Calculated properties

| compound | case | theory | remark | segregation energy, E_seg, with the solute at an interstitial site in bulk NiAl as reference (negative for attraction) [eV] |
|---|---|---|---|---|
| O in an interstitial site of the Σ3 (112)[1-10] symmetrical tilt boundary in CsCl-structured NiAl | lowest-energy interstitial site, one solute atom per 0.80 nm² | r²SCAN | not checked against measurements | -1.07 |